Simulation summary

When CH5B9Br5Cs (P4/nmm) is calculated with r2SCAN+rVV10 (remark: without LO-TO splitting), the highest-frequency Γ mode without LO–TO splitting is 3253 cm-1.

When Ba2MnNbO6 (C2/c) (calculated at 300 K) is calculated with r2SCAN+U, the 50% thermal conductivity accumulation frequency at 100 nm grain size is 73 cm-1 and the 90% thermal conductivity accumulation frequency at 100 nm grain size is 257 cm-1.

When CuGeScTe3 (Cmcm) is calculated with r2SCAN+rVV10 (remark: has imaginary modes), the phonon ω_min (imaginary modes negative) is -37 cm-1.

We ran HSE06 + spin-orbit coupling on electrons as charge carriers in Bi2O2Se (C2/c) and found that its maximum S²σ/τ at 300 K is 5.6 ×10¹⁰ W/(m K² s), its maximum S²σ/τ at 600 K is 15 ×10¹⁰ W/(m K² s) and its maximum S²σ/τ at 900 K is 25 ×10¹⁰ W/(m K² s).

When K3Ca2RuO6 (C2/m) (at 300 K) is calculated with r2SCAN, the κL along a in a single 100 nm grain is 4.4 W m⁻¹ K⁻¹, the κL along b in a single 100 nm grain is 3.8 W m⁻¹ K⁻¹ and the c-axis κph within one 100 nm crystallite is 3.4 W m⁻¹ K⁻¹.

When AgAsO6Te (P-31c) (calculated at 300 K) is calculated with r2SCAN, the 50% thermal conductivity accumulation frequency at 100 nm grain size is 141 cm-1 and the 90% thermal conductivity accumulation frequency at 100 nm grain size is 334 cm-1.

When LaNiO4 (P-1) (calculated at 300 K) is calculated with r2SCAN+U, the κL,a is 7.5 W m⁻¹ K⁻¹, the phonon thermal conductivity along b is 7.0 W m⁻¹ K⁻¹ and the c-axis lattice thermal conductivity is 5.5 W m⁻¹ K⁻¹.

When BaO10P2V2 (P21/c) is calculated with r2SCAN+U (remark: without LO-TO splitting), the highest-frequency Γ mode without LO–TO splitting is 1195 cm-1.

We ran r2SCAN on InO4Ru (P2/c) (calculated at 300 K) and found that its 50% thermal conductivity accumulation frequency at 100 nm grain size is 97 cm-1 and its 90% thermal conductivity accumulation frequency at 100 nm grain size is 236 cm-1.

When Ag2GeO3 (Cmc21) is calculated with r2SCAN + spin-orbit coupling (remark: The undoped crystal's own electrons and holes change the coefficient by 10 μV/K or more up to 10¹⁸ per cm³ at 300 K, up to 10²⁰ at 600 K and up to 10²⁰ at 900 K, and the second set's often at heavier doping and lower temperature too. Those values, of which some even have their sign reversed, hang on the gap, and on giving electrons and holes the same relaxation time. r2SCAN usually makes a gap too narrow. HSE06 gives these bands a gap of 1.18 eV), the intrinsic thermopower at 300 K with a scattering rate proportional to the density of states is -406 μV K⁻¹, the intrinsic thermopower at 600 K with a scattering rate proportional to the density of states is -219 μV K⁻¹ and the intrinsic thermopower at 900 K with a scattering rate proportional to the density of states is -160 μV K⁻¹.

When AlS3Si (P-31m) (calculated at 600 K) is calculated with r2SCAN+rVV10, the phonon frequency below which 50% of the heat is carried is 82 cm-1 and the phonon frequency below which 90% of the heat is carried is 165 cm-1.

When holes in InNbO4 (C2/m) is calculated with r2SCAN + spin-orbit coupling, the S at carrier concentration 1e+18 cm⁻³ and T = 300 K is 698 μV K⁻¹, the S at carrier concentration 1e+19 cm⁻³ and T = 300 K is 500 μV K⁻¹, the S at carrier concentration 1e+20 cm⁻³ and T = 300 K is 302 μV K⁻¹ and the S at carrier concentration 1e+21 cm⁻³ and T = 300 K is 112 μV K⁻¹.

When Sr5Te4Se (I4/mmm) (at 600 K) is calculated with r2SCAN+rVV10, the κL,a is 3.2 W m⁻¹ K⁻¹, the phonon thermal conductivity along b is 3.2 W m⁻¹ K⁻¹ and the c-axis lattice thermal conductivity is 2.3 W m⁻¹ K⁻¹.

When CaGa4O7 (Pmn21) is calculated with r2SCAN, the largest linear electro-optic coefficient is 5.05 pm/V, the largest EO figure of merit n³r is 27.2 pm/V and the maximum electro-optic figure of merit n³r/ε (ε along the field) is 1.74 pm/V.

When positive charge carriers (holes) in Cl6Cs2LiSc (R-3m) is calculated with r2SCAN + spin-orbit coupling, the S at carrier concentration 1e+18 cm⁻³ and T = 900 K is 852 μV K⁻¹, the S at carrier concentration 1e+19 cm⁻³ and T = 900 K is 653 μV K⁻¹, the S at carrier concentration 1e+20 cm⁻³ and T = 900 K is 456 μV K⁻¹ and the S at carrier concentration 1e+21 cm⁻³ and T = 900 K is 265 μV K⁻¹.

We ran r2SCAN+U on Cs2VF6 (Immm) and found that its specific heat cv at 298 K is 0.452 J/g·K.